First-principles data

Within r2SCAN + Boltzmann transport with a constant relaxation time, Sc<sub>3</sub>RhC<sub>4</sub> in C2/m, no. 12 (after r2SCAN structural relaxation, unit cell with c < a < b) (remark: this method missed its lab check on Hall coefficients for a constant mean free path; so anisotropic that a polycrystal's value can lie far from the mean) is found to have a directional mean of the ordinary Hall coefficient for ω<sub>cτ</sub> ≪ 1 at 295 K (R<sub>H</sub> < 0 for electrons) of 12.6 ×10⁻¹⁰ m³/C.

Methoxo(methyl)bis(methylcyclopentadienyl)hafnium adsorbed on a full inhibitor layer of pyridine (bound by pyridine → C5H4N* + ½ H2; 4.7 per nm²), less one molecule per cell, on W(110) (clean surface) (simulation cell cross-section 1.48 nm²) was studied in r2SCAN+rVV10 (remark: not checked against measurements; the reference layer relaxed to a lower form), where its molecular adsorption energy (negative if bound) equals -1.02 eV.

Fluorine replacing carbon (F<sub>C</sub>) in 4H-carborundum (at the k site of the C sublattice, magnetization 0 μB (charge state +3) and 1 μB (charge state +2), metastable geometry in charge state +3) was studied in DFT-HSE06 (remark: one charge is never the lowest (negative U); such values missed their lab check), where its emission linewidth at 0 K for electron capture by the +3 charge state equals 0.27 eV and its PL band width W(0 K) for hole capture by the +2 state equals 0.39 eV.

the reaction Ru(dmbd)(CO)3* + O* → Ru(CO)3* + CH3C(CH2)C(CH3)CH2O* on Ru(10-15) (dmbd: 2,3-dimethylbutadiene) was studied in rev-vdW-DF2 (remark: this method puts whole depositions too far uphill), where its reaction energy relative to isolated adsorbed species, without coadsorbate interactions equals -0.41 eV.